Computed values

rev-vdW-DF2 gives CH$_{2}$CH adsorbed on the (100) facet of RuAl with Al as the terminating layer a net adsorbate charge (Bader partitioning of the electron density) of -0.83 e, a work function shift on adsorption at 1 adsorbate per 1.07 nm² of 0.36 eV and a highest harmonic vibrational frequency of the adsorbate of 3037 cm⁻¹.
r2SCAN+rVV10 gives initially bare InP(110), after adsorbing 6.1 HCl per nm² (1.47 nm² cell) (remark: a rebuilt layer, which a real surface needn't reach) a Bader charge state (average net charge) of newly added H attached to 1 P of -0.45 e and a mean bonded H-P interatomic distance, added H attached to 1 P of 1.410 angstrom.
DFT-LDA predicts that polar orthorhombic (Pca21) HfO2 with Si on 6.25% of the cation sites ((111) film at -2% biaxial strain, one quasi-random Hf30Si2O64 cell, uniform polarization reversal with the polar and spacer layers swapping roles) (remark: not checked against measurements) has a relative energy of the reversed state (initial state = 0, dopants not redistributed) of 0.0 meV per formula unit and a spontaneous polarisation along c, taken as half the switched charge of 48.4 μC cm⁻².
HSE06 on r2SCAN geometries gives an In atom (bonded to 6 O; 3.29 Å from the defect) at an O vacancy holding one H (charge -1; as H on metal; the missing O was bonded to 3 In and 1 Ga; nearest metals In at 1.6 Å, In at 1.7 Å, In at 2.5 Å, In at 3.3 Å and In at 3.4 Å) in amorphous multicomponent oxide with In, Ga and Zn cations in a mole ratio of 4:1:1 (remark: such values missed their lab check, which had only other elements; a learned potential made the glass; it may ionize in a larger cell; metals trap two of the electrons, and in HSE06 such forms are almost never as stable as charge +1) a ¹¹⁵In quadrupolar coupling constant C_Q of -242 MHz.
LAK on r2SCAN geometries predicts that a Zn atom (bonded to 4 O; 2.45 Å from the defect) at interstitial H (charge +1; as a hydroxyl; nearest metals Zn at 2.4 Å, Zn at 2.6 Å, Zn at 2.6 Å, In at 2.7 Å and Zn at 2.8 Å) in amorphous In-Zn oxide (In:Zn = 1:2) (remark: such values missed their lab check; a learned potential made the glass; the sign means little, as η is near 1) has a ⁶⁷Zn quadrupolar coupling constant C_Q of -21.7 MHz.
ωB97M-V/SMD//B3LYP-D4 gives Ge-H scission by HF$_{2}$⁻ (aq., Ge(SiH$_{3}$)F$_{2}$-H cluster for SiGe) (plus 3 explicit H2O, etchant conc. 1 M, proceeding associatively) (remark: this method missed its lab check; no saddle was found, so a constrained structure stands in for it) a TS1 electronic energy relative to the free reactants (Ge-F bond forms) of -40.8 kJ/mol.
transition-state theory on RPBE//r2SCAN+rVV10 predicts that the reaction O-InMe2* + H2O → O-InMe(OH)* + CH4 (co-reactant's ligand exchange; following O-H* + InMe3 → O-InMe2* + CH4; the grafted In is bonded to one O and one OH of the surface) on hydroxylated bixbyite In2O3(111), with 3.4 bridging OH per nm² (1.78 nm² cell) (remark: r2SCAN+rVV10 missed its lab check on barriers; a higher saddle may lie on the way; the barrier may be largely the molecule's release from another site) has a log10(rate/s⁻¹) per free site from the gas at 1 Torr, 200 °C of -6.0, a log10(rate/s⁻¹) per free site from the gas at 1 Torr, 300 °C of -4.6, a log10(rate/s⁻¹) per free site from the gas at 1 Torr, 400 °C of -3.5, a base-10 logarithm of the rate constant (s⁻¹) at 100 °C, with the adsorbed state as the initial state of -2.7, a base-10 logarithm of the rate constant (s⁻¹) at 200 °C, with the adsorbed state as the initial state of 0.7 and a base-10 logarithm of the rate constant (s⁻¹) at 300 °C, with the adsorbed state as the initial state of 2.9.
rev-vdW-DF2//r2SCAN+rVV10 gives butanal adsorbed on Si(100)-(2×1), with one OH and one H on each dimer, and every OH on the same side of the row (coverage 0.85 per nm², intact) (remark: not checked against measurements; at best metastable, as a reacted form is lower in r2SCAN+rVV10) an adsorption energy E$_{ads}$ (negative = exothermic) of -0.64 eV.
HISS predicts that C in place of Si close to the boundary between the SiO$_{2}$ film and the 4H-SiC(1-100) substrate (on the 4H-SiC side, 2.0 Å from interface 1, site with 4 C nearest neighbors) (remark: one site in one model; shallow levels aren't counted) has a thermodynamically stable charge state with E$_{F}$ at the 4H-SiC valence band maximum of 1 e and a thermodynamically stable charge state with the Fermi level at the 4H-SiC CBM of -1 e.
r2SCAN meta-GGA predicts that an O atom (neighbours Ga at 1.84 Å (which has 3 O), In at 2.10 Å (6 O), In at 2.11 Å (5 O); 3.34 Å from the defect) at an O vacancy (charge +1; the missing O was bonded to 2 In and 2 Ga; nearest metals Ga at 1.8 Å, In at 2.5 Å, Ga at 2.6 Å, In at 2.8 Å and Ga at 3.4 Å) in amorphous In-Ga-O with In:Ga = 2:1 (remark: a learned potential made the glass; it may ionize in a larger cell; this form is never the stable one in HSE06) has a s contribution to the local spin moment in the PAW sphere of 0.005 electrons and a p-electron spin moment of the atom within its PAW sphere of 0.027 electrons.
DFT (PBEsol) predicts that Rb$_{2}$Au$_{3}$Tl (Pmma) (r2SCAN-relaxed structure, a < b < c) has a ballistic conductance per unit area across the (111) plane of 0.0935 ×10¹⁵ S/m².
HSE06 on r2SCAN geometries gives N-substituted 4H-SiC (P63mc, 2.08% of C atoms replaced, dopant density 1.0×10²¹ cm⁻³) (periodic supercell, dopant charge state q = 0, k site next to 4 Si, undoped r2SCAN cell parameters, site point group 3m, SOC not included) (remark: this method missed its lab check; another form is close in energy, and other methods may prefer it) an E$_{F}$ − E$_{V}$ of 3.421 eV, an electron Drude effective mass of 0.410 m0 and an intraband plasma frequency of 1.84 eV.
r2SCAN + T-matrix and Boltzmann transport predicts that a niobium substitutional on silicon (NbSi) in 4H-SiC (polytype 4H, cubic (k) Si site, charge state +1, N$_{def}$ = 1E20 cm^-3, direction-averaged, carrier scattering of phonons omitted) (remark: this method missed its lab check on dopants that give free carriers; the defect's scattering is probably a little low) has a phononic thermal conductivity k$_{ph}$ at 200 K of 272 W/mK, a phononic thermal conductivity k$_{ph}$ at 400 K of 128 W/mK and a phononic thermal conductivity k$_{ph}$ at 600 K of 88.2 W/mK.
r2SCAN ΔSCF on r2SCAN+rVV10 geometries gives a C atom (in C10H14CuO4; bonded to O and 2 C, and to 2 Mo of the surface) of the adsorbed product of the step Cu(acac)2 → Cu(acac)* + acac* on pristine Mo(110) (θ = 0.89 nm⁻²) (remark: its lab check passed, but had no case like this; the product may have lower forms) a C 1s BE (vs. E$_{F}$, one-point calibration to experiment) of 285.51 eV.
HSE06 on r2SCAN geometries gives an O atom (bonded to 1 In, 1 Ga and 1 Zn at 1.82 to 2.09 Å) in low-density amorphous InGaZnO$_{4}$ (5.53 g/cm³) (quenched, defect-free, sample ID 5) (remark: such values missed their lab check; a learned potential made the glass) a ¹⁷O quadrupole coupling C_Q (eQV_zz/h) of 4.40 MHz.
HSE06 hybrid DFT predicts that a scandium substitutional on hafnium (ScHf) in monoclinic HfO$_{2}$ (charge 0, spin 1/2, about C1 symmetry, nucleus: O with 3 Hf at 2.04 to 2.19 Å, 2.7 Å from the atom with the most spin) (remark: a lower, rearranged state exists) has a ¹⁷O Fermi contact term of -10.8 MHz, a ¹⁷O anisotropic HFCC A$_{aniso}$ (A∥ = A$_{iso}$ + 2A_aniso) of -9.67 MHz, a spin density integrated over the atom's Voronoi cell of 0.054 electrons, an atomic s spin population ρ$_{s}$ (PAW sphere) of 0.002 electrons and an atomic p spin population ρ$_{p}$ (PAW sphere) of 0.050 electrons.
PBEsol ΔSCF on r2SCAN+rVV10 geometries gives an N atom (in N2, which has no bond to the surface; bonded to N; one of 2 alike) of reacted N2O (split into N2 (with no bond to the surface) and O (on Ge)) on clean Ge(100)-p(2×2) surface with asymmetric dimers (θ = 0.78 nm⁻²) (remark: other products may be lower; less sure, as electrons probably drifted into a level that the hole pulls down; a charge-transfer final state, so the main line may lie higher) a N 1s BE (vs. E$_{vac}$ of the adsorbate-free surface, one-point calibration to experiment) of 405.38 eV.
a collision-limit estimate on PBE0-D3(BJ) with Lindemann falloff gives the gas-phase reaction Al(CH3CH(CH2)CH3)2Cl → Al(CH3CH(CH2)CH3)Cl + CH3CH(CH2)CH3 (remark: not checked against measurements) a log₁₀ k$_{ub}$ (s⁻¹), upper bound at T = 300 °C and p(N$_{2}$) = 100 Pa of -7.9.
rev-vdW-DF2//r2SCAN+rVV10 predicts that the removal of one surface atom as GeO(g) on Cl-terminated Si$_{0.5}$Ge$_{0.5}$(100)-(2×1) (one Cl per dimer atom) after adsorption of 19.6 O atoms/nm² (1.23 nm² slab cell) (remark: not checked against measurements; a rebuilt layer, which a real surface needn't reach; an upper bound; one random arrangement of the alloy) has an E$_{removal}$ (easiest site found, any ligands from the surface) of 2.53 eV.
rev-vdW-DF2 predicts that a subsurface Si interstitial in Al$_{3}$Sc(111) (Al/Sc termination) (Si in its lowest-energy position at depths up to 2.15 Å, 1.1 atoms nm⁻²) (remark: metastable, as a structure with a displaced host atom lies lower) has a Si vibrational frequency (lowest of three modes, frozen lattice) of 189 cm⁻¹, a Si vibrational frequency (second highest of three modes, frozen lattice) of 190 cm⁻¹ and a Si vibrational frequency (highest of three modes, frozen lattice) of 204 cm⁻¹.
scalar-relativistic r2SCAN gives an isolated pair of neutral Al and Pb atoms (lowest electronic state found, classical scattering by the repulsive part of the potential, by centre-of-mass energy) (remark: not checked against measurements) a momentum-transfer cross section at 100 eV of 4.18 Å², a momentum-transfer cross section at 300 eV of 2.57 Å², a momentum-transfer cross section at 1000 eV of 1.34 Å² and a momentum-transfer cross section at 3000 eV of 0.668 Å².
r2SCAN+rVV10 gives BMe3 adsorbed on fluorinated α-Al2O3(0001), with 15.3 bridging F per nm² (0.73 intact molecules per nm²) (remark: not checked against measurements) an adsorption energy E$_{ads}$ (negative = exothermic) of -0.31 eV.
r2SCAN+rVV10 predicts that the reaction Si-O + HF → Si-F + H-O of one molecule with one Si-O bond in SiOₓ (amorphous, x = 1.75, cell formula Si$_{40}$O$_{70}$) (at one 1.65 Å bond picked for a low transition state, with the attacked Si bonded to 3 O and 1 Si, and the leaving O to 2 Si at an angle of 135° to the bond, before the molecule comes) (remark: the glass is a bond-switching model) has a q$_{Bader}$(attacked Si) of 2.45 e and a QTAIM charge of the leaving O atom of -1.64 e.
r2SCAN+rVV10 predicts that the reaction Hf(NMe2)4 → Hf(NMe2)3* + NMe2* (dissociative adsorption) on Pt(111) clean surface (in-plane supercell area 1.07 nm²) (remark: its electronic state is in doubt) has a ΔE$_{ZPE}$ of adsorption, prior to reaction of 0.00 eV and a zero-point vibrational contribution to the energy of reaction, with the separated reactants as the zero of energy and the product as the final state of -0.01 eV.